Simulation summary

mBEEF gives In2Cd2Ag2TeSe5 (space group P1, no. 1) a theoretical VBM–CBM gap of 0.31 eV.

DFT-PBEsol predicts that IrRuSc2 (space group P4/mmm, no. 123) has an elastic modulus C44 of 69.92 GPa, an intraband plasma frequency ω_p (isotropic average) of 6.196 eV, an ω_p (basal plane) of 6.125 eV, an intraband plasma frequency ω_p (E ∥ c) of 6.336 eV, a product of resistivity and electron mean free path, averaged over directions of 9.803 10⁻¹⁶ Ω m² and a product of resistivity and electron mean free path in the ab plane of 9.721 10⁻¹⁶ Ω m².

DFT-PBEsol gives tetragonal zirconium dioxide (sheared by +4.5% between the [100] and [001] axes) a static ε_r of 44.3. Experiment gives unstrained ZrO2 (tetragonal, P42/nmc) a static permittivity of 26 (ceramic, 298 K, at 100 kHz).

PET-OMat-S (machine-learned potential) predicts that Al8NiCu3 (space group Pm-3m, no. 221) (using the NiPt3Al8 cell parameters) (remark: without LO-TO splitting) has a highest optical phonon frequency at Γ of 280 cm⁻¹.